Simulation summary

The reaction O-H* + SiMe3(NHSiMe3) → O-SiMe3* + SiMe3(NH2) (first ligand exchange) on amorphous SiO2 with 4.1 OH per nm² (1.45 nm² cell) was studied in HSE06-D3(BJ)//r2SCAN+rVV10 (remark: r2SCAN+rVV10 missed its lab check on barriers; one patch of a glass that a learned potential made), where its activation barrier relative to an intermediate equals 0.65 eV, its transition-state energy relative to the separated reactants equals -0.68 eV, its reverse barrier height with respect to the products in their adsorbed state equals 0.87 eV and its ΔE‡_overall, largest rise from any state to a subsequent one, desorption step included equals 0.74 eV.